First-principles data

compound, method, remark, thermochemical threshold energy at 0 K [eV]
the gas-phase dissociative electron attachment e⁻ + AsMe2(NHtBu) → AsMe(NHtBu)⁻ + CH3, ωB97M-V//ωB97X-D3(BJ), not checked against measurements, 1.95